DFT results

Compound, Symmetry, Case, measured, Functional, Remark, Result
BaIrSbO6, "P312, #149", "(11-20) slab, slab thickness = 8.0 Å", -, HISS, "doubtful: the run may have ended in a false, metastable or unconverged electronic or spin state", surface energy 1.09 J/m2
Co2Pt2Cu, "Imm2, #44", "(1 1 0) slab, slab thickness = 4.3 Å", -, r2SCAN, -, surface energy 1.70 J/m2
Ir6CoGa5, Immm, "(001) surface, 19.1 Å film", -, MACE-MPA-0 (machine-learned potential), -, surface energy 1.26 J/m2
BaPtBiO6, "P312, #149", "neutral Cu(i), pure-element reservoirs, 27-atom supercell", -, r2SCAN, -, defect formation energy -2.44 eV
BiF2Cl, Cmcm, "(001) surface, 3.6 Å film", -, r2SCAN, -, electron affinity 4.85 eV
α-OsP4, -, "(0 1 0) slab, slab thickness = 9.3 Å", "bulk OsP4 (r, CdP4 type, P21/c): band gap = 0.4 eV (powder, 300 to 500 K, thermal gap, twice the resistivity activation energy, resistivity vs temperature)", PBEsol, -, computed band gap 0.29 eV
GaSn2Sb, I-42d, "(110) surface, 6.7 Å film", -, HSEsol, doubtful: it includes the strain energy of another functional's geometry, surface energy 0.65 J/m2
SnSi8C, Cm, "(010) surface, 3.7 Å film", -, HSE06, -, computed smallest direct gap 1.541 eV